* Heusler Pd2MnIn: DFT-r2SCAN (remark: the magnetic order is undecided) net magnetization 1.11 μ_B/atom
* Dy6WO12 [R-3]: DFT-HSE06 (remark: 4f levels left out) computed bandgap energy 4.46 eV
* TiMn2Ga5 [I4/mmm]: DFT-r2SCAN mass density 7.19 g/cm^3, decomposition energy ΔE_d (compound minus competing phases) 10 meV/atom, E_coh per atom 3.47 eV/atom, electronic DOS g(E_F) 0.32 per eV per atom
* Ba3In3Al2 [Cmcm]: DFT-r2SCAN modulus of rigidity (G) 20 GPa, Young modulus 50 GPa
* MnAlSi [I4/mmm]: DFT-r2SCAN net magnetization 0.00 μ_B/atom
* ZrTa2N [No. 129]: DFT-PBEsol modulus of rigidity (G) 86 GPa, Young modulus 227 GPa
* ordered Cd0.8Zn0.2S [No. 160], Bi_S center: the study of a defect (r²SCAN, against HSE06's band edges) ΔH_f of the defect at E_F = E_VBM + E_g/2 in its most favorable growth limit 1.24 eV
* Cu2MgSnSe4 [I-4]: a fit to the RPA's screening (on r²SCAN's bands) inverse range of the dielectric screening 1.17 Å⁻¹
* Fe6Ge2B (21-30) [No. 189]: DFT-r2SCAN γ_surf 1.80 J m⁻²
* Mn5Al [Cmmm], compare: mixture: RPBE V_RPBE 12.68 A^3/atom, E_form (GGA-RPBE) -0.077 eV/atom, highest RPBE on-site magnetic moment 2.55 Bohr magnetons
* Sc3Rh2Hg3 [P-62m]: DFT-r2SCAN K_0 104 GPa
* orthorhombic BeSiN2 [Pna21]: r²SCAN+rVV10 mass density 3.25 g/cm^3, decomposition energy ΔE_d (compound minus competing phases) -150 meV/atom, E_coh per atom 6.03 eV/atom [expt.: density = 3.24 g/cm³ (298 K, X-ray)]
* HoAg16In15Se16S16 (10-1) [No. 5]: DFT-r2SCAN γ_surf 0.58 J m⁻²
* Sc16PdCu32Ga15 [No. 229]: DFT-r2SCAN formation energy per atom -0.40 eV/atom
* V6MnGe [No. 53]: DFT-r2SCAN modulus of rigidity (G) 95 GPa, Young modulus 242 GPa
* MgMn2(PO4)2 (001) [No. 2]: r²SCAN+U adsorption energy of H2O at a cation site -0.90 eV, adsorption energy of NH3 at a cation site -1.03 eV, H2O adsorption energy minus NH3 adsorption energy on a metal/metalloid cation 0.13 eV